Relaxed structures from a DFT study of the aqueous cleavage of the Ge-H bond of Ge(GeH3)(SiH3)2-H (a cluster model of SiGe) by HF; 3 further explicit waters

They can include metastable forms and fragments. Learned potentials proposed many of the starting structures.

The reactants' complex (1 F, 2 Ge, 17 H, 3 O and 2 Si atoms, singlet), relaxed in B3LYP-D4 in a continuum of water:
25
pbc="F F F"
Si -1.29 -1.709 -1.645
Ge -0.081 0.309 -1.222
Si -0.351 1.833 -3.045
Ge 2.29 -0.169 -0.889
H -0.637 0.971 0.057
F -1.18 1.701 2.967
O -2.022 -0.469 2.307
O 0.373 -1.643 2.16
O 1.468 0.822 2.72
H -1.046 -2.702 -0.567
H -0.848 -2.3 -2.936
H -2.752 -1.448 -1.723
H -1.784 2.181 -3.243
H 0.158 1.215 -4.298
H 0.406 3.089 -2.801
H 2.486 -1.483 -0.104
H 2.967 0.973 -0.101
H 3.004 -0.309 -2.25
H -1.572 0.803 2.676
H -1.184 -0.997 2.17
H -2.451 -0.42 1.437
H 0.653 -1.943 1.281
H 0.878 -0.807 2.316
H 1.907 1.212 1.949
H 0.608 1.286 2.785

The products' complex (1 F, 2 Ge, 17 H, 3 O and 2 Si atoms, singlet), relaxed in B3LYP-D4 in a continuum of water:
25
pbc="F F F"
Si 1.589 -0.929 2.096
Ge 0.212 0.29 0.558
Si -1.827 -0.748 -0.153
Ge 1.38 1.738 -1.029
H -1.797 2.467 -1.273
F -0.487 1.606 1.725
O -1.809 0.458 3.829
O 1.197 -1.625 -0.967
O 0.585 -1.029 -3.574
H 1.435 -0.372 3.465
H 3.015 -0.831 1.693
H 1.188 -2.359 2.111
H -1.96 -0.651 -1.628
H -1.822 -2.181 0.237
H -2.989 -0.079 0.484
H 2.794 1.191 -1.3
H 0.611 1.819 -2.363
H 1.486 3.154 -0.43
H -2.382 2.626 -0.812
H -1.109 0.023 4.338
H -1.335 0.906 3.097
H 0.894 -2.527 -0.784
H 0.971 -1.463 -1.916
H -0.267 -1.412 -3.835
H 0.426 -0.071 -3.568
